According to HSE06, a (100) surface slab of Hf1 Zn4 Zr1 (approximately 8 Å in thickness, {11-20}-oriented in the parent hexagonal frame, cadmium in place of the outermost zinc) has a calculated band gap of 0.00 eV.
At the PBEsol level, the point defect Se(P) (next to 2 Ga and 2 In) in As3 Ga2 In3 P2 (Cm, monoclinic) (1 of 6 replaced) shows a substitutional energy of 0.15 eV.
At the HSE06 level, the (100) surface of Cu2SiSSe2 (Cmc21) (5.7 Å film) shows a calculated band gap of 2.43 eV.
At the PBEsol level, the (100) face of Ag2 Al1 Au5 (Pbam, orthorhombic) (t_film = 11.2 Å) shows a surface energy γ of 1.16 J m-2.